Computed values

[r2SCAN meta-GGA] CoPd2IrGe8 (space group C2), pressure: 6 GPa: atomic volume = 15.6 Å³/atom
[PET-MAD-S 1.6 (machine-learned potential)] Ta4Rh (space group I4/m), +3% biaxial strain in the (001) plane: atomic volume = 17.5 Å³/atom
[CHGNet 0.3.0 (machine-learned potential)] Ta4N5 (space group I4/m), -3% uniaxial strain along [100]: atomic volume = 11.3 Å³/atom
[HSE06 hybrid DFT] Cs2AlH4F (space group P4/mmm): atomic volume = 20.3 Å³/atom
[SG4] Ba2AlGeP (space group P21/m): atomic volume = 31.4 Å³/atom
[DFT (PBEsol)] ordered Zr0.5Ti0.5O2 (space group R-3m): atomic volume = 10.0 Å³/atom
[MACE-MPA-0 (machine-learned potential)] ScTaCoSi2 (space group C2/m), +1% biaxial strain in the (010) plane: atomic volume = 15.0 Å³/atom
[DFT-LDA] UCuSb2 (space group P4/nmm): atomic volume = 20.9 Å³/atom
[r2SCAN meta-GGA] LaPtPd2Ga2 (space group Cmmm), -1.2% biaxial strain in the (010) plane: atomic volume = 18.0 Å³/atom
[BEEF-vdW] V2PdSi2 (space group P4/mbm): atomic volume = 13.6 Å³/atom
[r2SCAN+D3(BJ)] C6H6N2OTe2 (space group P21): atomic volume = 12.1 Å³/atom
[HSE06 hybrid DFT] Ag3TaSSe3 (space group R3m), +1% equibiaxial strain in (11-20): atomic volume = 30.9 Å³/atom
[DFT (PBEsol)] Mn5Si2Al (space group I4/mmm): atomic volume = 11.1 Å³/atom
[PET-MAD-S 1.6 (machine-learned potential)] In2Cu2BiSb (space group P-4m2), pressure: 2 GPa: atomic volume = 22.3 Å³/atom
[DFT (PBEsol)] Hf3CoNi2Si3 (space group P3m1), +1.5% uniaxial strain along [0001]: atomic volume = 16.0 Å³/atom
[rVV10] W3VS6Se2 (space group P3m1), pressure: 2 GPa: atomic volume = 18.4 Å³/atom